Simulation summary

[r2SCAN+U] PrMnGeO5 (P-1): distance to the next valence band of its spin = 0.10 eV